monoclinic K3YF6 | revPBE (remark: the highest polar mode's) | Γ-point TO mode frequency 372 cm⁻¹
yttrium aluminum garnet (Y3Al5O12) | PBE+D3 (remark: the highest polar mode's) | Γ-point TO mode frequency 774 cm⁻¹
rock-salt AgBr | revPBE | Γ-point TO mode frequency 51.6 cm⁻¹ [observed: zone-centre TO phonon 79.63 cm⁻¹]
rock-salt KI | revTPSS | Γ-point TO mode frequency 90.5 cm⁻¹ [observed: zone-centre TO phonon 98 cm⁻¹ (infrared absorption)]
rock-salt CrN | r2SCAN, with PBEsol+U's ε∞ (remark: from a repeat of the vibrations alone) | Γ-point TO mode frequency 386 cm⁻¹
Ca(OH)2 [P-3m1] | r2SCAN+rVV10 (remark: the highest polar mode's) | Γ-point TO mode frequency 3790 cm⁻¹
cubic ZrO2 | r2SCAN+D3 | Γ-point TO mode frequency 251 cm⁻¹ [observed: zone-centre TO phonon 354 cm⁻¹ (fluorite)]
rock-salt EuS [Fm-3m] | vdW-DF3-opt2 | Γ-point TO mode frequency 216 cm⁻¹ [observed: zone-centre TO phonon 186.5 cm⁻¹ (cubic, 2 K, IR measurement)]
rock-salt PbTe [Fm-3m] | r2SCAN+rVV10 | Γ-point TO mode frequency 34.7 cm⁻¹ [observed: zone-centre TO phonon 3.9 meV, or 31.5 cm⁻¹ (far-infrared reflection)]
delafossite CuInO2 | r2SCAN+D3 (remark: the highest polar mode's) | Γ-point TO mode frequency 625 cm⁻¹
o-TbMnO3 | revPBE+D3 (remark: the highest polar mode's) | Γ-point TO mode frequency 567 cm⁻¹
SrBi2Nb2O9 [Cmc2_1] | BLYP (remark: the highest polar mode's) | Γ-point TO mode frequency 818 cm⁻¹
rock-salt RbI [Fm-3m] | PET-OMAD, harmonic, on a structure that the potential relaxed and DFT didn't | Γ-point TO mode frequency 68.6 cm⁻¹ [observed: zone-centre TO phonon 75 cm⁻¹ (infrared reflectivity oscillator fit)]
GdFeO3 [Pnma] | B3LYP (remark: the highest polar mode's) | Γ-point TO mode frequency 526 cm⁻¹
B1 KBr | rev-vdW-DF2 | Γ-point TO mode frequency 119 cm⁻¹ [observed: zone-centre TO phonon 120 cm⁻¹ (NaCl structure, 90 K, inelastic neutron scattering)]
villiaumite (NaF) | r2SCAN0 | Γ-point TO mode frequency 267 cm⁻¹ [observed: zone-centre TO phonon 251 cm⁻¹ (NaCl structure, 295 K, inelastic neutron scattering)]